Calculated properties

1. brookite-phase TiO₂ with 7 of the Ti sites in 8 formula units occupied by Ge, one SQS supercell, lattice and ions fully relaxed: GGA-PBEsol (remark: the same calculation in r2SCAN+rVV10 missed its lab check; these methods wrongly put other TiO2 phases below rutile; the brookite cell's phonons weren't tested) total energy with respect to the rutile phase 128.2 meV per formula unit
2. α-PbO2-type TiO2 with 1 Te for Ti in 8 formula units, stress-free: GGA-PBEsol (remark: the same calculation in r2SCAN+rVV10 missed its lab check; these methods wrongly put other TiO2 phases below rutile; the α-PbO2-type cell's phonons weren't tested) total energy with respect to the rutile phase -21.4 meV per formula unit
3. brookite TiO2 with 1 Ge for Ti in 16 formula units, stress-free: DFT-LDA (remark: the same calculation in r2SCAN+rVV10 missed its lab check; these methods wrongly put other TiO2 phases below rutile; the brookite cell's phonons weren't tested) total energy with respect to the rutile phase -20.8 meV per formula unit
4. anatase-type TiO₂ containing 1 interstitial H and 1 Ti-site Er for every 8 formula units, most stable arrangement identified, cell fully relaxed at 0 GPa: DFT-LDA (remark: the same calculation in r2SCAN+rVV10 missed its lab check; these methods wrongly put other TiO2 phases below rutile) total energy with respect to the rutile phase -18.4 meV per formula unit
5. anatase TiO2 with 2 V for Ti and 2 N for O in 8 formula units, lowest arrangement found, stress-free: GGA-PBEsol (remark: the same calculation in r2SCAN+rVV10 missed its lab check; these methods wrongly put other TiO2 phases below rutile) total energy with respect to the rutile phase -73.7 meV per formula unit
6. Ti-site co-substituted α-PbO₂-type TiO₂ (1 Mg + 2 Ta, 8-f.u. cell), most stable arrangement identified, cell fully relaxed at 0 GPa: GGA-PBEsol (remark: the same calculation in r2SCAN+rVV10 missed its lab check; these methods wrongly put other TiO2 phases below rutile; the α-PbO2-type cell's phonons weren't tested) total energy with respect to the rutile phase -18.2 meV per formula unit
7. brookite TiO2 with 2 Al for Ti and 2 Sb for Ti in 8 formula units, lowest arrangement found, stress-free: DFT-LDA (remark: the same calculation in r2SCAN+rVV10 missed its lab check; these methods wrongly put other TiO2 phases below rutile; the brookite cell's phonons weren't tested) total energy with respect to the rutile phase 81.5 meV per formula unit
8. anatase TiO2 with 2 Ga for Ti and 1 W for Ti in 8 formula units, lowest arrangement found, stress-free: HSE06 on r2SCAN+rVV10 geometries (remark: the same calculation in r2SCAN+rVV10 missed its lab check; these methods wrongly put other TiO2 phases below rutile) total energy with respect to the rutile phase -52.1 meV per formula unit
9. Ti-site co-substituted α-PbO₂-type TiO₂ (2 Sc + 2 Sb, 8-f.u. cell), most stable arrangement identified, cell fully relaxed at 0 GPa: DFT-LDA (remark: the same calculation in r2SCAN+rVV10 missed its lab check; the α-PbO2-type cell is partly reconstructed; these methods wrongly put other TiO2 phases below rutile; the α-PbO2-type cell's phonons weren't tested) total energy with respect to the rutile phase -63.0 meV per formula unit
10. anatase TiO2 with 1 Mg for Ti and 1 O vacancy in 8 formula units, lowest arrangement found, stress-free: GGA-PBEsol (remark: the same calculation in r2SCAN+rVV10 missed its lab check; the anatase cell is probably only metastable; these methods wrongly put other TiO2 phases below rutile) total energy with respect to the rutile phase -51.6 meV per formula unit
11. Ga-doped, O-deficient anatase TiO₂ (2 Ga_Ti + 1 V_O in 16 f.u.), most stable arrangement identified, cell fully relaxed at 0 GPa: GGA-PBEsol (remark: the same calculation in r2SCAN+rVV10 missed its lab check; these methods wrongly put other TiO2 phases below rutile) total energy with respect to the rutile phase -41.4 meV per formula unit
12. Ti-site co-substituted α-PbO₂-type TiO₂ (1 Ca + 2 Ta, 16-f.u. cell), most stable arrangement identified, cell fully relaxed at 0 GPa: DFT-LDA (remark: the same calculation in r2SCAN+rVV10 missed its lab check; the rutile cell can't hold a distortion that may lower it; these methods wrongly put other TiO2 phases below rutile; the α-PbO2-type cell's phonons weren't tested) total energy with respect to the rutile phase -43.2 meV per formula unit
13. anatase TiO2 with 1 W for Ti and 2 N for O in 8 formula units, lowest arrangement found, stress-free: r2SCAN+rVV10 (remark: this method missed its lab check; these methods wrongly put other TiO2 phases below rutile) total energy with respect to the rutile phase -18.2 meV per formula unit
14. Ti-site co-substituted α-PbO₂-type TiO₂ (1 Sc + 1 Ta, 16-f.u. cell), most stable arrangement identified, cell fully relaxed at 0 GPa: r2SCAN+rVV10 (remark: this method missed its lab check; these methods wrongly put other TiO2 phases below rutile; the α-PbO2-type cell's phonons weren't tested) total energy with respect to the rutile phase -29.5 meV per formula unit
15. brookite-phase TiO₂ with 2 of the Ti sites in 8 formula units occupied by Sn, one SQS supercell, lattice and ions fully relaxed: HSE06 on r2SCAN+rVV10 geometries (remark: the same calculation in r2SCAN+rVV10 missed its lab check; these methods wrongly put other TiO2 phases below rutile; the brookite cell's phonons weren't tested) total energy with respect to the rutile phase -0.5 meV per formula unit
16. brookite TiO₂ with 2 substitutional Dy_Ti and 1 V_O in 16 formula units, most stable arrangement identified, cell fully relaxed at 0 GPa: HSE06 on r2SCAN+rVV10 geometries (remark: the same calculation in r2SCAN+rVV10 missed its lab check; the rutile cell is partly reconstructed; the rutile cell can't hold a distortion that may lower it; the brookite cell is partly reconstructed; these methods wrongly put other TiO2 phases below rutile; the brookite cell's phonons weren't tested) total energy with respect to the rutile phase -67.8 meV per formula unit
17. Sc/Cl co-substituted anatase TiO₂ with 1 Sc on the Ti sublattice and 1 Cl on the O sublattice per 8 f.u., most stable arrangement identified, cell fully relaxed at 0 GPa: HSE06 on r2SCAN+rVV10 geometries (remark: the same calculation in r2SCAN+rVV10 missed its lab check; these methods wrongly put other TiO2 phases below rutile) total energy with respect to the rutile phase 20.3 meV per formula unit
18. brookite TiO2 with 1 Zr for Ti in 16 formula units, stress-free: GGA-PBEsol (remark: the same calculation in r2SCAN+rVV10 missed its lab check; these methods wrongly put other TiO2 phases below rutile; the brookite cell's phonons weren't tested) total energy with respect to the rutile phase -44.6 meV per formula unit
19. Sc/F co-substituted anatase TiO₂ with 1 Sc on the Ti sublattice and 1 F on the O sublattice per 8 f.u., most stable arrangement identified, cell fully relaxed at 0 GPa: r2SCAN+rVV10 (remark: this method missed its lab check; these methods wrongly put other TiO2 phases below rutile) total energy with respect to the rutile phase 18.6 meV per formula unit
20. baddeleyite-type TiO2 with 6 Zr for Ti in 8 formula units, one SQS supercell, lattice and ions fully relaxed: DFT-LDA (remark: not checked against measurements; these methods wrongly put other TiO2 phases below rutile; the baddeleyite-type cell's phonons weren't tested) total energy with respect to the rutile phase -209.4 meV per formula unit
21. anatase-type TiO₂ containing 2 interstitial Li and 2 Ti-site In for every 8 formula units, most stable arrangement identified, cell fully relaxed at 0 GPa: r2SCAN+rVV10 (remark: this method missed its lab check; these methods wrongly put other TiO2 phases below rutile) total energy with respect to the rutile phase 68.3 meV per formula unit
22. brookite TiO2 with 1 Al for Ti and 1 Ta for Ti in 16 formula units, most stable arrangement identified, cell fully relaxed at 0 GPa: DFT-LDA (remark: the same calculation in r2SCAN+rVV10 missed its lab check; these methods wrongly put other TiO2 phases below rutile; the brookite cell's phonons weren't tested) total energy with respect to the rutile phase -21.5 meV per formula unit
23. α-PbO2-type TiO2 with 1 Be for Ti and 2 F for O in 8 formula units, lowest arrangement found, stress-free: r2SCAN+rVV10 (remark: this method missed its lab check; the α-PbO2-type cell is partly reconstructed; these methods wrongly put other TiO2 phases below rutile; the α-PbO2-type cell's phonons weren't tested) total energy with respect to the rutile phase -15.1 meV per formula unit
24. anatase-type TiO₂ containing 1 interstitial H and 1 Ti-site Nd for every 8 formula units, most stable arrangement identified, cell fully relaxed at 0 GPa: r2SCAN+rVV10 (remark: this method missed its lab check; the rutile cell is partly reconstructed; these methods wrongly put other TiO2 phases below rutile) total energy with respect to the rutile phase -26.7 meV per formula unit
25. anatase TiO2 with 3 Ce for Ti in 8 formula units, one quasi-random cell, stress-free: HSE06 on r2SCAN+rVV10 geometries (remark: the same calculation in r2SCAN+rVV10 missed its lab check; the anatase cell is probably only metastable; the anatase cell is partly reconstructed; functionals give different forms of the anatase cell; these methods wrongly put other TiO2 phases below rutile) total energy with respect to the rutile phase -156.4 meV per formula unit
26. α-PbO2-type TiO2 with 1 Gd for Ti and 1 F for O in 8 formula units, lowest arrangement found, stress-free: GGA-PBEsol (remark: the same calculation in r2SCAN+rVV10 missed its lab check; the α-PbO2-type cell is partly reconstructed; these methods wrongly put other TiO2 phases below rutile; the α-PbO2-type cell's phonons weren't tested) total energy with respect to the rutile phase -35.6 meV per formula unit
27. La/F co-substituted anatase TiO₂ with 1 La on the Ti sublattice and 1 F on the O sublattice per 16 f.u., most stable arrangement identified, cell fully relaxed at 0 GPa: r2SCAN+rVV10 (remark: this method missed its lab check; the rutile cell is partly reconstructed; the rutile cell can't hold a distortion that may lower it; these methods wrongly put other TiO2 phases below rutile) total energy with respect to the rutile phase -22.8 meV per formula unit
28. Al-doped, O-deficient anatase TiO₂ (2 Al_Ti + 1 V_O in 12 f.u.), most stable arrangement identified, cell fully relaxed at 0 GPa: HSE06 on r2SCAN+rVV10 geometries (remark: the same calculation in r2SCAN+rVV10 missed its lab check; these methods wrongly put other TiO2 phases below rutile) total energy with respect to the rutile phase -109.6 meV per formula unit
29. Be-doped, O-deficient anatase TiO₂ (1 Be_Ti + 1 V_O in 8 f.u.), most stable arrangement identified, cell fully relaxed at 0 GPa: DFT-LDA (remark: the same calculation in r2SCAN+rVV10 missed its lab check; these methods wrongly put other TiO2 phases below rutile) total energy with respect to the rutile phase -8.2 meV per formula unit
30. anatase TiO₂:La,Ta (1 La and 1 Ta at Ti sites, 8-formula-unit cell), most stable arrangement identified, cell fully relaxed at 0 GPa: HSE06 on r2SCAN+rVV10 geometries (remark: the same calculation in r2SCAN+rVV10 missed its lab check; the rutile cell is partly reconstructed; these methods wrongly put other TiO2 phases below rutile) total energy with respect to the rutile phase -105.1 meV per formula unit
31. α-PbO₂-structured TiO₂ with 2 La replacing Ti and 1 vacant O site for every 16 formula units, most stable arrangement identified, cell fully relaxed at 0 GPa: r2SCAN+rVV10 (remark: this method missed its lab check; the rutile cell is partly reconstructed; the rutile cell can't hold a distortion that may lower it; the α-PbO2-type cell is partly reconstructed; these methods wrongly put other TiO2 phases below rutile; the α-PbO2-type cell's phonons weren't tested) total energy with respect to the rutile phase -138.5 meV per formula unit
32. brookite TiO₂ with 2 substitutional Sc_Ti and 1 V_O in 8 formula units, most stable arrangement identified, cell fully relaxed at 0 GPa: DFT-LDA (remark: the same calculation in r2SCAN+rVV10 missed its lab check; these methods wrongly put other TiO2 phases below rutile; the brookite cell's phonons weren't tested) total energy with respect to the rutile phase 13.9 meV per formula unit